rhombohedral AlFe₄VSi₂ in R3̄m, zirconium substitutional on vanadium (Zr(V)), 1 of 4 replaced
functional: PBEsol
substitution energy: 1.06 eV

tetragonal CoHfSi in P4/nmm, copper substitutional on cobalt (CuCo), 1 of 8 replaced
functional: r2SCAN
substitution energy: 0.77 eV

tetragonal Fe₂SrPAs in I4mm, gallium substitutional on arsenic (GaAs), 1 of 5 replaced
functional: WC
remark: doubtful: it includes the strain energy of another functional's geometry
substitution energy: 1.20 eV

tetragonal TiFe₄Si₃ in P4/mmm, nitrogen substitutional on silicon (NSi) (site 3 of 3), 1 of 12 replaced
functional: r2SCAN
substitution energy: 3.30 eV

KBrF6 in R-3m, Rb substituting for K, 1 in 8
functional: PET-OMat-S (machine-learned potential)
substitution energy: -0.08 eV

BaScAu in P4/nmm, Hf substituting for Sc, 1 in 8
functional: r2SCAN
substitution energy: 0.63 eV

cubic Al₂Ti₆N in Fm3̄m, zirconium substitutional on titanium (ZrTi), 1 of 24 replaced
functional: PBEsol
substitution energy: 0.22 eV

La5CSe4 in I4, S substituting for Se, 1 in 12
functional: HSE06
substitution energy: -0.29 eV

Mg2RuPt9 in P4/mmm, Au substituting for Pt (site 3 of 4), 1 in 18
functional: optB86b-vdW
remark: doubtful: it includes the strain energy of another functional's geometry
substitution energy: 0.34 eV

cubic Al₂Pd in Fm3̄m, antimony substitutional on palladium (SbPd), 1 of 16 replaced
functional: HSE06
remark: doubtful
substitution energy: 1.89 eV

SnS2 in I41/amd, Si substituting for Sn, 1 in 8
functional: PBEsol
substitution energy: -0.33 eV

orthorhombic ordered Cd₀.₃₇₅Zn₀.₆₂₅Te in Pmm2, chlorine substitutional on tellurium (ClTe) (site 5 of 6), 1 of 16 replaced
functional: PET-OMat-S (machine-learned potential)
substitution energy: -0.36 eV

B2 RuV, magnesium substitutional on vanadium (Mg(V)), 1 of 16 replaced
functional: r2SCAN
substitution energy: -0.68 eV

orthorhombic Pt₃TiCa₂Si₄ in C222, copper substitutional on platinum (CuPt) (4-fold site), 1 of 9 replaced
functional: PBEsol
substitution energy: 1.67 eV

orthorhombic Co₅B₂Si in Fmmm, iridium substitutional on cobalt (IrCo) (3-fold site), 1 of 20 replaced
functional: PBEsol
substitution energy: 0.36 eV

tetragonal Zn₂Ag₅Ca₂ in P4/mmm, cadmium substitutional on zinc (CdZn), 1 of 8 replaced
functional: PET-OMat-S (machine-learned potential)
remark: doubtful: it relaxed to a cell whose proportions differ from the given one's by over 8%
substitution energy: 0.14 eV

ZnGePAs in I212121, Si substituting for Ge, 1 in 8
functional: r2SCAN+D3(BJ)
substitution energy: -0.33 eV

trigonal In₃Pt₂ in P3̄m1, mercury substitutional on indium (HgIn) (11-fold site), 1 of 18 replaced
functional: PET-MAD-S 1.6 (machine-learned potential)
substitution energy: 0.77 eV

tetragonal Os₂NpSi₂ in I4/mmm, copper substitutional on osmium (CuOs), 1 of 10 replaced
functional: MACE-MPA-0 (machine-learned potential)
substitution energy: 0.80 eV

tetragonal Rh₂Ti₂La in I4/mmm, lutetium substitutional on lanthanum (LuLa), 1 of 5 replaced
functional: BEEF-vdW
remark: doubtful: it includes the strain energy of another functional's geometry
substitution energy: 0.19 eV

monoclinic ordered Sn₀.₃Ge₀.₆Si₀.₁ in Cm, antimony substitutional on germanium (SbGe) (site 2 of 6), 1 of 18 replaced
functional: r2SCAN
substitution energy: 0.73 eV

tetragonal ordered Ga₀.₂Al₀.₈As₀.₆Sb₀.₄ in I4̄m2, germanium substitutional on aluminum (GeAl) (site 1 of 2), 1 of 20 replaced
functional: SevenNet-0 (machine-learned potential)
substitution energy: 0.85 eV

tetragonal MgC₂ in P4₂/mnm, cobalt substitutional on magnesium (CoMg), 1 of 16 replaced
functional: r2SCAN
substitution energy: 2.35 eV

hexagonal Ga₆Pt₄Ca in P6̄m2, mercury substitutional on gallium (HgGa) (5-fold site), 1 of 18 replaced
functional: SevenNet-0 (machine-learned potential)
remark: doubtful: it relaxed to a cell whose proportions differ from the given one's by over 8%
substitution energy: 1.19 eV

monoclinic SnLa₃O₃ in C2/m, indium substitutional on tin (InSn), 1 of 4 replaced
functional: PBEsol
remark: doubtful
substitution energy: 0.59 eV

rhombohedral GaPd₂La in R3̄m, aluminum substitutional on gallium (AlGa), 1 of 8 replaced
functional: r2SCAN
substitution energy: -0.16 eV

rhombohedral RhBO₃ in R3̄c, ruthenium substitutional on rhodium (RuRh), 1 of 8 replaced
functional: AM05
remark: doubtful: it includes the strain energy of another functional's geometry
substitution energy: 0.17 eV

hexagonal NbLiO₂ in P6₃/mmc, lead substitutional on niobium (PbNb), 1 of 8 replaced
functional: vdW-DF2
remark: doubtful: it includes the strain energy of another functional's geometry
substitution energy: 7.64 eV

trigonal CV₂ in P3̄m1, tin substitutional on vanadium (Sn(V)), 1 of 18 replaced
functional: HSE06
remark: doubtful: it includes the strain energy of another functional's geometry
substitution energy: 3.57 eV

LiLuC2O6 in R-3, Ba substituting for Lu, 1 in 4
functional: r2SCAN+rVV10
substitution energy: 4.04 eV

Fe11Si5 in Pm-3m, Ni substituting for Fe (next to 3 Fe and 5 Si), 1 in 22
functional: PBEsol
substitution energy: 0.02 eV

orthorhombic ordered CdS₀.₂₅Se₀.₂₅Te₀.₅ in Amm2, bromine substitutional on selenium (BrSe), 1 of 4 replaced
functional: r2SCAN
substitution energy: 0.60 eV